First-principles data

Compound & Symmetry & Case & Functional & Remark & Result \\
\hline
In3Ga5TeSe7 & P3m1 & Al substituting for Ga (site 3 of 5), 1 in 15 & r2SCAN+rVV10 & - & computed gap between filled and empty levels 0.097 eV \\
tetragonal CCuMnY$_2$ & P4/mmm & neutral vacancy on the Cu sublattice (V$_{Cu}$), 30-atom cell & r2SCAN & not the ground state & density of states within about 0.4 eV of the Fermi level 0.560 states/eV per atom; spin polarisation near the Fermi level -15.65 %; net spin moment of the cell 16.33 μB; largest spin moment on one atom 3.105 μB \\
monoclinic FeSSe & P2$_1$/c & (010) face, 13.8 Å film & HSE06 & doubtful: the k-points may have missed a band edge, or a crossing of bands & ionization potential 5.6 eV \\
BaCu2O3 & Cmmm & neutral Cu interstitial, 36-atom cell, from the pure elements & SOGGA11 & doubtful: it includes the strain energy of another functional's geometry & formation energy 1.1 eV \\
trigonal B$_2$GeLa$_3$Rh$_9$ & P-3m1 & neutral vacancy on the Rh sublattice (V$_{Rh}$) (14-fold site), 30-atom cell, from the pure elements & HSE06 & doubtful: it includes the strain energy of another functional's geometry & formation energy 1.4 eV \\
Ca2Rh3PtSn4 & P-4m2 & neutral Ca vacancy, 30-atom cell & r2SCAN & - & mean outward shift of the defect site's first shell of neighbours -0.013 Å; largest shift of a host atom 0.267 Å \\
rhombohedral FeNi$_2$Pt$_2$ & R3m & (11-20) face, 6.6 Å film & EAM (force field) & - & surface energy 2.5 J/m² \\
rhombohedral B$_2$FeInO$_6$ & R-3 & Al substituting for In (Al$_{In}$), 1 in 4 & HSE06 & not the ground state & computed widest gap near the Fermi level 3.313 eV; computed gap between filled and empty levels 3.313 eV; net spin moment of the cell 20 μB; largest spin moment on one atom 4.291 μB \\
orthorhombic Cu$_3$La$_4$Pt & Pmm2 & - & vdW-DF2 & - & density of states within about 0.4 eV of the Fermi level 1.054 states/eV per atom \\
tetragonal Ca$_2$GaPt$_7$Si$_3$ & I-4m2 & - & PBEsol & - & density of states within about 0.4 eV of the Fermi level 0.281 states/eV per atom \\
orthorhombic ordered Ta$_{0.375}$Nb$_{0.625}$P & Amm2 & Mo substituting for Nb (Mo$_{Nb}$) (site 3 of 4), 1 in 10 & HSE06 & doubtful: it includes the strain energy of another functional's geometry & substitution energy 1.0 eV \\
tetragonal ordered In$_{0.4}$Ga$_{0.6}$N & I-4m2 & P substituting for N (P$_{N}$) (site 2 of 3), 1 in 25 & PBEsol & - & substitution energy 1.3 eV \\
orthorhombic Ag$_4$Cd$_2$PbSnTe$_8$ & Amm2 & - & r2SCAN & - & density 6.052 g/cm³; mean distance to the nearest neighbour 2.789 Å; lattice constant a 9.186 Å; lattice constant b 9.186 Å; lattice constant c 13.03 Å; mean distance from Sn to its 4 nearest neighbours 2.806 Å \\
tetragonal Ag$_5$Cu$_3$ & P4mm & Cd substituting for Cu (Cd$_{Cu}$) (site 1 of 3), 1 in 12 & PBEsol & - & density of states within about 0.4 eV of the Fermi level 0.282 states/eV per atom \\
orthorhombic BaGe$_2$Ru$_2$ & Fddd & (100) face, 11.0 Å film & BEEF-vdW & - & computed band gap 0.0 eV \\
orthorhombic Ga$_2$GeO$_5$ & Pnnm & Ta substituting for Ge (Ta$_{Ge}$), 1 in 4 & PBEsol & - & substitution energy -1.6 eV \\
orthorhombic Ni$_5$Ti$_3$ & Amm2 & - & r2SCAN & doubtful: it includes the strain energy of another functional's geometry & energy of mixing from Ti and Ni in the P63/mmc structure -377.4 meV/atom \\
cubic AlCoNbNi & F-43m & (110) face, 10.4 Å film & PBEsol & - & net magnetic moment 0.1 μB per atom \\
tetragonal P$_2$Ru$_4$Y & P4$_2$/mnm & (001) face, 5.6 Å film & HSE06 & doubtful: it includes the strain energy of another functional's geometry & surface energy 2.4 J/m² \\
tetragonal CuGeZr & P4/nmm & Ag substituting for Cu (Ag$_{Cu}$), 1 in 8 & PBEsol & - & substitution energy 0.6 eV \\
orthorhombic AgAl$_6$NiTi$_4$ & Imm2 & neutral Ag antisite on the Ti site (Ag$_{Ti}$) (next to 8 Al, 2 Ni and 2 Ti), 24-atom cell & r2SCAN & - & density of states within about 0.4 eV of the Fermi level 0.653 states/eV per atom \\
orthorhombic AlPd$_6$Ti$_5$ & Immm & - & PBEsol & - & density of states within about 0.4 eV of the Fermi level 1.033 states/eV per atom \\
Y4HfN5 & I4/m & - & r2SCAN & - & density of states within about 0.4 eV of the Fermi level 0.136 states/eV per atom \\
SrCaAg2 & - & (110) film, about 11 Å thick, with Y for the outermost Ca & r2SCAN & doubtful & density of states within about 0.2 eV of the Fermi level 0.787 states/eV per atom \\